Simulation summary

Si: silicon with 1 Ge and 1 Sb added, and 3 Si removed, in charge state −1, structure 6719ea by PBEsol → energy from the start -0.64 eV
HfO2: monoclinic HfO2 with 2 N added and 1 O removed, in charge state −2, structure 996330 by PBEsol → energy from the start 1.12 eV